compound; system; method; remark; transition level above valence band of Si0.25Ge0.75 (0/-1) [eV]
regular Si–Si bond with a single additional H atom, near the SiO2/unstrained Si0.25Ge0.75(001) interface; d_int = 0.7 Å (in Si0.25Ge0.75, from interface #2); TASK; "one site in one model; a metastable level in HSE06; the passivant doesn't stay bonded at the defect; the defect moves or rebonds away from this site; its rebonding leaves an atom further out short of a bond; the same calculation in HSE06 missed its lab check"; 0.31